PBEsol gives Hf₄ZnCa₂SnO₁₂ in Immm, no. 71 an avg. distance from Ca to its 4 NNs of 2.361 Å.